## Sigma 3 (112)[1-10] symmetric tilt GB in bcc tungsten, pulled along its normal at 0 K with the lateral lattice held, 20-site bicrystal 2.7 Å across at its narrowest with boundaries 13 Å apart, 450 eV cutoff, strain counted from the clean bicrystal's length
r2SCAN results
length of the most elongated W–W bond at the maximum stress: 3.46 Å
radius of the largest void at peak stress, measured to the nearest nucleus: 2.2 Å
largest shear offset between neighbouring atoms at the highest stress: 0.1 Å